Computed values

Task: estimate the DFT (r2SCAN) result for Ti5Fe4In (P4/mmm).
Answer: imaginary part of the interband dielectric function at 3 eV 18 and imaginary part of the interband dielectric function at 5 eV 10

Q: What does r2SCAN+rVV10 give for LiTlI4 (I-4)?
A: The electric field gradient (EFG) V_zz at lithium nuclei is 0.00 ×10²¹ V/m², the electric field gradient (EFG) V_zz at thallium nuclei is 0.55 ×10²¹ V/m², the (V_xx − V_yy)/V_zz at the Tl site is 0.00, the electric field gradient (EFG) V_zz at iodine nuclei is 63.7 ×10²¹ V/m², the (V_xx − V_yy)/V_zz at the I site is 0.23 and the I quadrupolar coupling magnitude is 1060 MHz.